First-principles data

r²SCAN+rVV10 run on N₂ + bare TiN(111) (Ti-terminated) system, coverage 1.08 per nm², intact (remark: the slab's magnetism is unchecked; the slab's magnetism is probably much exaggerated) finished: length of the shortest adsorbate-to-surface N-Ti bond = 2.00 angstrom, largest change in nitrogen-nitrogen bond length on adsorption = 0.260 angstrom